Computed values

* Bi<sub>2</sub>S<sub>5</sub> (space group C2): r²SCAN+rVV10 crystallographic density D<sub>x</sub> 5.49 g cm⁻³, signed distance to the hull of all other phases (positive above) 107 meV/atom, E<sub>coh</sub> 3.14 eV/atom